Calculated properties

Crystal	Space group	System	Theory	Remark	Result
m-phase HfO₂(010) film between TiN(001) contacts	-	Ti atom (bonded to 5 N at 2.05 to 2.12 Å; 2.3 Å from the defect's centre; in the electrode's outer plane) at an O vacancy (2.2 Å into the monoclinic HfO2(010) from the electrode's outer plane) in a stack	LAK ΔSCF on r2SCAN geometries	atoms' shifts narrowly missed their lab check; one small model of the interface; the stack has a lower, rebuilt form	Fermi-level-referenced Ti 2p3/2 binding energy (calibrated with one measured line) 455.02 eV; Ti 2p core-electron binding energy (CEBE) minus its mean inside the electrode without the defect 0.05 eV
aqueous cleavage of the Si-O bond of Si(OH)2-O in the ring Si(OH)2O(SiH2O) (a cluster model of strained SiO2) by F⁻ with NH4⁺	-	3 more waters included explicitly, 1 mol dm⁻³ etchant with its components already associated, proceeds associatively	LC-ωPBE-D3(BJ)/SMD//B3LYP-D4	this method missed its lab check	Δ‡G at 25 °C (greatest increase from the reactants or any preceding local minimum) 24.9 kJ mol⁻¹; base-10 logarithm of the per-bond Eyring rate in s⁻¹ at 25 °C and a pre-associated etchant concentration of 1 mol L⁻¹ 8.4
monoclinic HfO2	P21/c	Ba on Hf's site next to a vacancy of O, charge -2, on the O site with 3 Hf at 2.04 to 2.14 Å, atom: O with 2 Hf at 1.94 to 2.04 Å and 1 Ba at 2.39 Å, 2.4 Å from the defect	r2SCAN ΔSCF	such values missed their lab check	O 1s binding energy shift with respect to the corresponding site in the pristine bulk -1.11 eV; O 1s XPS chemical shift vs. the mean of all oxygen sites in the defect-free crystal -1.36 eV; initial-state contribution to the O 1s core-level shift relative to the same site in the perfect crystal -1.08 eV; final-state relaxation contribution to the O 1s BE shift from the perfect-lattice value at the same site -0.03 eV
amorphous In-Ga-Zn oxide (In:Ga:Zn = 5:1:6)	-	In atom (bonded to 6 O; 3.04 Å from the defect) at interstitial H (charge -1; as a hydroxyl; nearest metals Zn at 2.3 Å, In at 2.5 Å, Ga at 2.8 Å, In at 3.0 Å and Zn at 3.2 Å)	LAK on r2SCAN geometries	such values missed their lab check, which had only other elements; a learned potential made the glass; it may ionize in a larger cell; metals trap two of the electrons, and in HSE06 such forms are almost never as stable as charge +1; includes a lasting rearrangement of the glass	C_Q (e²qQ/h) of ¹¹⁵In 100 MHz